Computed values

r²SCAN run on amorphous form of InGaZnO₄, O atom (neighbours Ga at 1.94 Å (which has 3 O), Zn at 1.94 Å (5 O), In at 2.18 Å (6 O), In at 2.20 Å (6 O); 3.75 Å from the defect) at an O vacancy holding one H (charge -1; as H on metal; the missing O was bonded to 1 In, 2 Ga and 1 Zn; nearest metals Ga at 2.0 Å, Zn at 2.0 Å, Ga at 2.2 Å, In at 2.4 Å and Zn at 3.3 Å) (remark: not checked against measurements; a learned potential made the glass; it may ionize in a larger cell; metals trap two of the electrons, and in HSE06 such forms are almost never as stable as charge +1; without the cell's charged background, about 0.2 eV higher per unit of positive charge; with the core hole its sign may differ) finished: initial-state O 1s binding-energy shift (relative to its element's mean in the defect-free film) = 0.02 eV, initial-state O 1s binding-energy shift (relative to the same atom without the defect) = -0.61 eV